DFT results

When the recoil ejection of SiH from the surface of hydrogen-terminated silicon (110) surface with one H on each topmost atom (kick 25° from the outward normal at a random open azimuth to the group SiH as a whole, which has 3 Si-Si bonds to the surface and whose Si lies 1.22 Å below the highest atom, 1.25 nm² cell at 0 K) is calculated with r²SCAN molecular dynamics (remark: this method missed its lab check on differences between elements' cohesive energies), the recoil energy threshold is 11.1 eV and the threshold recoil energy / frozen-atom removal energy is 1.52.